SnCdHg2S4 (I-4, No. 82) / vdW-DF3-opt2 (remark: doubtful: it includes the strain energy of another functional's geometry) / energy of mixing from SnHg3S4 and SnCd3S4 in the I-42m structure 1.407 meV/atom